With HSEsol, we obtain for AgSnTlS3 (No. 63) ((001) plane strained biaxially by +1.6%) an absorption edge at α = 10 μm⁻¹ of 2.017 eV, a reflectivity at 589 nm of 33.71 %, a 589 nm refractive index of 3.675, a 193 nm refractive index of 1.463 and an imaginary refractive index (193 nm) of 1.848.

Calculations on MgCdTe2 (Amm2) (+3% uniaxial strain along [010]) with HSE yield an absorption edge at α = 10 μm⁻¹ of 3.167 eV, a reflectivity at 589 nm of 20.41 %, a 589 nm refractive index of 2.648, an imaginary refractive index (589 nm) of 0.014, a 193 nm refractive index of 2.289 and an imaginary refractive index (193 nm) of 2.238.

Calculations on GeSe2 (No. 92) with GGA-PBEsol yield an absorption edge at α = 10 μm⁻¹ of 1.682 eV, a reflectivity at 589 nm of 41.64 %, a 589 nm refractive index of 3.829, an imaginary refractive index (589 nm) of 1.710, a 193 nm refractive index of 1.833 and an imaginary refractive index (193 nm) of 2.013. Measurements on GeSe2 (phase not stated) find a refractive index of 2.65 (at 589 nm, least principal value).

Calculations on LuCuO3 (No. 57) (+1.5% shear deformation between [010] and [001]) with r²SCAN yield an absorption edge at α = 10 μm⁻¹ of 1.542 eV, a reflectivity at 589 nm of 36.61 %, a 589 nm refractive index of 2.706, an imaginary refractive index (589 nm) of 1.828, a 193 nm refractive index of 1.949 and an imaginary refractive index (193 nm) of 0.454.

Calculations on AuAlTiSe4 (I-4) (on the lattice of AgAlTiSe4) with GGA-PBEsol yield an absorption edge at α = 10 μm⁻¹ of 1.327 eV, a reflectivity at 589 nm of 41.27 %, a 589 nm refractive index of 3.390, an imaginary refractive index (589 nm) of 1.954, a 193 nm refractive index of 1.924 and an imaginary refractive index (193 nm) of 1.516.

Calculations on HfSe3 (No. 11) ((001) plane strained biaxially by -1%) with r²SCAN yield an absorption edge at α = 10 μm⁻¹ of 1.708 eV, a reflectivity at 589 nm of 33.89 %, a 589 nm refractive index of 3.513, an imaginary refractive index (589 nm) of 0.942, a 193 nm refractive index of 1.870 and an imaginary refractive index (193 nm) of 2.171.

With rev-vdW-DF2, we obtain for SeO2 (No. 26) (ε_biax = +2% in the (010) plane, all other strains zero) (remark: doubtful: it relaxed to a cell whose proportions differ from the given one's by over 8%) an absorption edge at α = 10 μm⁻¹ of 3.730 eV, a reflectivity at 589 nm of 16.22 %, a 589 nm refractive index of 2.349, an imaginary refractive index (589 nm) of 0.000, a 193 nm refractive index of 1.714 and an imaginary refractive index (193 nm) of 1.518. Measurements on unstrained SeO2 (P42/mbc) find a refractive index of 1.76 (at 589 nm).

Calculations on Au2SiSe3 (No. 36) with r²SCAN yield an absorption edge at α = 10 μm⁻¹ of 2.693 eV, a reflectivity at 589 nm of 25.72 %, a 589 nm refractive index of 3.054, an imaginary refractive index (589 nm) of 0.101, a 193 nm refractive index of 1.855 and an imaginary refractive index (193 nm) of 1.809.

With HSE, we obtain for Sc2MnTeO8 (No. 65) (spins antiparallel between neighbouring (010) planes) an absorption edge at α = 10 μm⁻¹ of 3.559 eV, a reflectivity at 589 nm of 14.94 %, a 589 nm refractive index of 2.260, an imaginary refractive index (589 nm) of 0.000, a 193 nm refractive index of 2.184 and an imaginary refractive index (193 nm) of 0.934.

With GGA-PBEsol, we obtain for Li2AgF3 (No. 164) (P = 4.5 GPa) an absorption edge at α = 10 μm⁻¹ of 3.768 eV, a reflectivity at 589 nm of 9.797 %, a 589 nm refractive index of 1.911, an imaginary refractive index (589 nm) of 0.000, a 193 nm refractive index of 1.303 and an imaginary refractive index (193 nm) of 0.655.

With HSE, we obtain for CaReF6 (No. 148) an absorption edge at α = 10 μm⁻¹ of 8.140 eV, a reflectivity at 589 nm of 3.120 %, a 589 nm refractive index of 1.429, an imaginary refractive index (589 nm) of 0.000, a 193 nm refractive index of 1.546 and an imaginary refractive index (193 nm) of 0.019.

With M11, we obtain for Cs2HfBr5I (No. 107) an absorption edge at α = 10 μm⁻¹ of 8.869 eV, a reflectivity at 589 nm of 5.993 %, a 589 nm refractive index of 1.648, an imaginary refractive index (589 nm) of 0.000, a 193 nm refractive index of 1.786 and an imaginary refractive index (193 nm) of 0.000.

With GGA-PBEsol, we obtain for Ba2BiSbO6 (R-3) (-1% biaxial strain in the (0001) plane) an absorption edge at α = 10 μm⁻¹ of 2.767 eV, a reflectivity at 589 nm of 19.84 %, a 589 nm refractive index of 2.607, an imaginary refractive index (589 nm) of 0.000, a 193 nm refractive index of 2.280 and an imaginary refractive index (193 nm) of 1.120.

With r²SCAN, we obtain for Cu2ZnGeS4 (Ama2) (-2% biaxial strain in the (001) plane) an absorption edge at α = 10 μm⁻¹ of 1.795 eV, a reflectivity at 589 nm of 27.36 %, a 589 nm refractive index of 3.040, an imaginary refractive index (589 nm) of 0.646, a 193 nm refractive index of 2.694 and an imaginary refractive index (193 nm) of 1.620. Measurements on unstrained Cu2ZnGeS4 (phase not stated) find a refractive index of 2.65 (at 886 nm, at photon energy 1.4 eV).

With r²SCAN0, we obtain for BeZn3TeS3 (No. 160) (Cm-type order, 50% pairs of dissimilar atoms) an absorption edge at α = 10 μm⁻¹ of 5.029 eV, a reflectivity at 589 nm of 16.14 %, a 589 nm refractive index of 2.343, an imaginary refractive index (589 nm) of 0.000, a 193 nm refractive index of 3.394 and an imaginary refractive index (193 nm) of 1.006.

With r²SCAN, we obtain for Ba2CuInO3S (No. 129) an absorption edge at α = 10 μm⁻¹ of 2.943 eV, a reflectivity at 589 nm of 17.52 %, a 589 nm refractive index of 2.429, an imaginary refractive index (589 nm) of 0.148, a 193 nm refractive index of 2.552 and an imaginary refractive index (193 nm) of 1.020.

Calculations on Ga6TeSe2S3 (No. 156) with SCAN+rVV10 yield an absorption edge at α = 10 μm⁻¹ of 3.019 eV, a reflectivity at 589 nm of 25.45 %, a 589 nm refractive index of 3.034, an imaginary refractive index (589 nm) of 0.062, a 193 nm refractive index of 1.780 and an imaginary refractive index (193 nm) of 2.258.

Calculations on PF3 (Ama2) with HSE06+D3 yield an absorption edge at α = 10 μm⁻¹ of 7.560 eV, a reflectivity at 589 nm of 2.469 %, a 589 nm refractive index of 1.373, an imaginary refractive index (589 nm) of 0.000, a 193 nm refractive index of 1.550 and an imaginary refractive index (193 nm) of 0.000.

With SG4, we obtain for BaMg3Ge8O20 (No. 6) an absorption edge at α = 10 μm⁻¹ of 4.216 eV, a reflectivity at 589 nm of 12.30 %, a 589 nm refractive index of 2.080, an imaginary refractive index (589 nm) of 0.000, a 193 nm refractive index of 2.203 and an imaginary refractive index (193 nm) of 0.616.

With GGA-PBEsol, we obtain for ZnO (No. 156) (ε_biax = +3.6% in the (0001) plane, all other strains zero) an absorption edge at α = 10 μm⁻¹ of 2.329 eV, a reflectivity at 589 nm of 14.46 %, a 589 nm refractive index of 2.121, an imaginary refractive index (589 nm) of 0.421, a 193 nm refractive index of 1.949 and an imaginary refractive index (193 nm) of 0.740. Measurements on unstrained ZnO (zincite, P63mc) find a refractive index of 2.013 (at 589 nm).

With rMGGAC, we obtain for BeHg3S4 (No. 215) (P = 0.5 GPa) an absorption edge at α = 10 μm⁻¹ of 2.917 eV, a reflectivity at 589 nm of 21.75 %, a 589 nm refractive index of 2.724, an imaginary refractive index (589 nm) of 0.237, a 193 nm refractive index of 2.220 and an imaginary refractive index (193 nm) of 1.388.

Calculations on SrCaP4O8 (No. 8) with HSE06+D3(BJ) yield an absorption edge at α = 10 μm⁻¹ of 4.858 eV, a reflectivity at 589 nm of 9.165 %, a 589 nm refractive index of 1.868, an imaginary refractive index (589 nm) of 0.000, a 193 nm refractive index of 1.901 and an imaginary refractive index (193 nm) of 0.490.

Calculations on Y6WO12 (R-3) (at 8 GPa) with GGA-PBEsol yield an absorption edge at α = 10 μm⁻¹ of 3.654 eV, a reflectivity at 589 nm of 16.11 %, a 589 nm refractive index of 2.341, an imaginary refractive index (589 nm) of 0.000, a 193 nm refractive index of 2.509 and an imaginary refractive index (193 nm) of 0.718.

With LDA, we obtain for RbIBr6 (No. 166) an absorption edge at α = 10 μm⁻¹ of 0.923 eV, a reflectivity at 589 nm of 55.99 %, a 589 nm refractive index of 1.313, an imaginary refractive index (589 nm) of 2.566, a 193 nm refractive index of 2.023 and an imaginary refractive index (193 nm) of 0.296.